amorphous In-Ga-Zn-O (In:Ga:Zn = 4:2:3), In atom (bonded to 5 O; 3.96 Å from the defect) at an O vacancy (charge 0; the missing O was bonded to 1 In, 1 Ga and 1 Zn; nearest metals Ga at 1.6 Å, Zn at 1.7 Å, In at 2.3 Å, In at 3.0 Å and Zn at 3.1 Å) / r2SCAN meta-GGA (remark: such values missed their lab check, which had only other elements; a learned potential made the glass) / QCC C_Q for In-115: -228 MHz / asymmetry η_Q of the quadrupole coupling tensor: 0.34